Formula; Space group; Case; Functional; Remark; Result
wurtzite AlN; P63mc; interstitial N, charge +2, spin 1/2, about C1 symmetry; r²SCAN on HSE06 geometries; -; "sum of Al atomic spin populations 0.08 electrons; sum of N atomic spin populations 0.92 electrons"
α-aluminum(III) oxide; -; arsenic replacing aluminum, +1 charge state, S = 1/2, symmetry close to C3; DD-PBE0 on HSE06 geometries; this charge is never the stable one; "sum of Al atomic spin populations 0.01 electrons; sum of As atomic spin populations 0.28 electrons; sum of O atomic spin populations 0.71 electrons"
alpha-quartz SiO2; P3221; Al on Si's site next to interstitial H, charge -1, spin 1/2, about C1 symmetry; r²SCAN on HSE06 geometries; this charge is never the stable one; "sum of Al atomic spin populations 0.00 electrons; sum of H atomic spin populations 0.81 electrons; sum of O atomic spin populations 0.18 electrons; sum of Si atomic spin populations 0.00 electrons"